DFT results

Ca2Ni2Si (Immm)
functional: DFT (r2SCAN)
worst-axis resistivity scaling figure of merit ρ<sub>0</sub> × λ: 83.7 ×10⁻¹⁶ Ω m²

C<sub>5</sub>H<sub>8</sub>ClN<sub>5</sub>O<sub>6</sub> (P-1, triclinic)
functional: r2SCAN+rVV10
E above hull: 415 meV atom⁻¹
crystal binding energy relative to isolated atoms: 4.36 eV per atom
crystal density: 1.99 g/cm^3

PaBrCl<sub>3</sub> (C2/m, monoclinic)
functional: r2SCAN+rVV10
average volume of protactinium atoms by Bader partitioning: 19.0 Å^3
average volume of bromine atoms by Bader partitioning: 33.4 Å^3
average volume of chlorine atoms by Bader partitioning: 28.2 Å^3

SrMg3Ag2 (C2/m)
functional: DFT (r2SCAN)
E<sub>form</sub>: -0.17 eV per atom

ZrTi<sub>2</sub>Pd (P4/mmm, tetragonal)
functional: DFT (r2SCAN)
CIELAB lightness L*: 82
color coordinate a*: 0.00
CIELAB b*: 6
chroma C*: 6

CaCo<sub>2</sub>GeC (Cmcm, orthorhombic)
functional: DFT (r2SCAN)
real part of the dielectric function at 633 nm: 5.7
imaginary relative permittivity (2nk) at 633 nm: 21

AgBiSeS (P63mc)
functional: r2SCAN+rVV10
CBM effective mass: 0.19 mₑ

skutterudite cobalt triarsenide
functional: DFT (r2SCAN)
elastic tensor component C<sub>11</sub>: 271 GPa
elastic tensor component C<sub>12</sub>: 50.3 GPa
elastic tensor component C<sub>44</sub>: 89.2 GPa

Li<sub>6</sub>OsN<sub>4</sub> (P4<sub>2</sub>/nmc, tetragonal)
functional: DFT (r2SCAN)
E above hull: 0.0 meV atom⁻¹
crystal binding energy relative to isolated atoms: 3.85 eV per atom
crystal density: 4.46 g/cm^3
formation enthalpy with spin-orbit coupling: -0.514 eV per atom

Zn3MnS4 (P-43m)
functional: DFT (r2SCAN)
E<sub>form</sub>: -1.00 eV per atom

BiMgFe2O6 (R3)
functional: r2SCAN+U
μ_0M_s: 0.097 T
spin polarization ratio at the Fermi level: 45 %

MgAg2Zn2Ga2 (C2/m)
functional: DFT (r2SCAN)
theoretical bandgap energy: 0.00 eV